[transition-state theory on r2SCAN+rVV10 (no better than guessing on published processes)] clean Mo(110) surface versus an a-SiO2 surface with 4.1 OH groups per nm², initial uptake of bis(cyclopentadienyl)dihydridomolybdenum after the inhibitor aniline (100 Pa; a full layer wherever it stays), precursor pressure of 10 Pa (remark: this method missed its lab check on sticking probabilities; first steps on ideal surfaces, not a film's selectivity; one patch of a glass that a learned potential made; the limits are for a further step that takes 1 s or no time; the slab has a lower form; this approach missed its lab check on selectivity; uptake on Mo(110) is rough; uptake on SiO2 may be too high): lower estimate of log10 of the relative uptake rate, Mo(110) vs. SiO2, at T = 150 °C = -23.1, lower estimate of log10 of the relative uptake rate, Mo(110) vs. SiO2, at T = 250 °C = -15.0, upper estimate of log10 of the uptake rate on Mo(110) relative to SiO2 at 150 °C = -15.6, upper estimate of log10 of the uptake rate on Mo(110) relative to SiO2 at 250 °C = -12.8